isolated neutral Mo–Bi atom pair, lowest state found, E(AB) − E(A) − E(B) by scalar-relativistic ωB97M-V (remark: not checked against measurements; lacks spin-orbit coupling, which matters here) => interaction energy ΔE_int at 2 Å 3.440 eV, interaction energy ΔE_int at 2.2 Å 0.118 eV, interaction energy ΔE_int at 2.4 Å -1.170 eV
free-OH-terminated a-SiO2 with 4.1 HCl/nm² adsorbed (rearranged structure), surface area of 1.45 nm² per cell by r²SCAN+rVV10 (remark: a rebuilt layer, which a real surface needn't reach; one patch of a glass that a learned potential made) => avg. Bader partial charge prior to modification, surface O binding 1 added H -1.67 e, mean net atomic charge (Bader) after modification, surface O with 1 added H neighbors -1.41 e, average initial length of the O–Si back bonds left unbroken by the modification, for surface O atoms that bond to 1 added H 1.630 Å, mean d(O–Si) of intact back bonds, post-modification, surface O with 1 added H 1.617 Å